compound & symmetry & case & theory & remark & specific surface energy [J m-2] \\
\hline
GdCd3 & P63/mmc & (0001) surface, 4.9 Å film & PBEsol & - & 0.9 \\
Cu2GeS3 & Fdd2 & (010) surface, 5.6 Å film & r2SCAN & - & 0.5 \\
Ti3Pd3Ge2Si & P-62m & (10-10) surface, 11.3 Å film & SevenNet-l3i5 (machine-learned potential) & - & 1.6 \\
MoCoGa & F-43m & (110) surface, 9.8 Å film & r2SCAN & - & 2.7 \\
intermetallic FeCoPt & Imm2 & (100)-oriented surface, film 5.3 angstroms in thickness & SevenNet-0 (machine-learned potential) & - & 2.1 \\
intermetallic RuCo2Ni & R3m & (11-20)-oriented surface, film 3.8 angstroms in thickness & PBEsol & - & 2.8 \\
La2Pd6B & R-3m & (0001) surface, 10.3 Å film & HSEsol & doubtful: it includes the strain energy of another functional's geometry & 1.0 \\
vanadium molybdenum oxide VMoO5 & Cm & (010)-oriented surface, film 3.7 angstroms in thickness & MACE-MPA-0 (machine-learned potential) & - & 0.2 \\
Cl2 Cu1 F1 Rb1 & I4/mcm & (100)-oriented surface, film 14.6 angstroms in thickness & r2SCAN & - & 0.2 \\
Sc5 Se4 Si1 & I4/m & (100)-oriented surface, film 8.6 angstroms in thickness & optB88-vdW & doubtful: it includes the strain energy of another functional's geometry & 1.1 \\
Ba1 Cu1 P1 S4 & I-4 & (100)-oriented surface, film 13.5 angstroms in thickness & PBEsol & - & 0.2 \\
strontium cadmium germanide SrCd2Ge2 & I4/mmm & (100)-oriented surface, film 8.9 angstroms in thickness & rev-vdW-DF2 & doubtful: it includes the strain energy of another functional's geometry & 0.8 \\
intermetallic Ba5Ca & P4/mmm & (101)-oriented surface, film 13.7 angstroms in thickness & PBEsol & - & 0.4 \\
Ba1 I1 S1 & C2/m & (010)-oriented surface, film 6.4 angstroms in thickness & HSEsol+SOC & doubtful: it includes the strain energy of another functional's geometry & 0.2 \\
intermetallic Y5Ru4Ni & P4/mmm & (110)-oriented surface, film 9.5 angstroms in thickness & r2SCAN+rVV10 & - & 1.9 \\
intermetallic Sr3YZn4 & P4/mmm & (110)-oriented surface, film 13.2 angstroms in thickness & PET-MAD-S 1.6 (machine-learned potential) & - & 0.7 \\
ScPt2Zn & P63/mmc & (11-20) surface, 10.6 Å film & HSE06 & doubtful: it includes the strain energy of another functional's geometry & 1.5 \\
FeRhS4 & P21/c & (001) surface, 11.0 Å film & r2SCAN+rVV10 & doubtful: it includes the strain energy of another functional's geometry & 0.8 \\
intermetallic MnPd10 & C2/m & (100)-oriented surface, film 13.4 angstroms in thickness & r2SCAN+rVV10 & doubtful: it includes the strain energy of another functional's geometry & 2.2 \\
lanthanum yttrium copper silicide LaYCu2Si2 & P-3m1 & (11-20)-oriented surface, film 4.1 angstroms in thickness & r2SCAN & doubtful: the cells may differ in a second way, such as a distortion that only some of them made, so their differences needn't come from the stated change & 1.4 \\
intermetallic CoNi2 & C2/c & (110)-oriented surface, film 10.6 angstroms in thickness & r2SCAN & - & 2.7 \\
niobium palladium sulfide Nb3PdS6 & R-3 & (11-20)-oriented surface, film 11.6 angstroms in thickness & HSE06 & doubtful: it includes the strain energy of another functional's geometry & 0.2 \\
Na2TiTeO6 & R-3 & (11-20) surface, 10.8 Å film & LDA & doubtful: it includes the strain energy of another functional's geometry & 1.3 \\
Cl1 Cs3 F2 & P-3m1 & (10-10)-oriented surface, film 11.4 angstroms in thickness & r2SCAN+rVV10 & - & 0.4 \\